With DFT-r2SCAN, we obtain for Hf3NiCu2Al3 in No. 189 a CIELAB lightness L* of 78, a CIELAB a* of 1, a CIELAB b* of 1 and a CIELAB chroma C* of 1.
With DFT-r2SCAN, we obtain for Sr7V4Te12O41 in No. 2 a ΔE_hull of 0.0 meV atom⁻¹, a crystal binding energy relative to isolated atoms of 4.73 eV atom⁻¹, a volumetric mass density of 4.88 g/cm³ and a formation enthalpy with spin-orbit coupling of -1.989 eV atom⁻¹.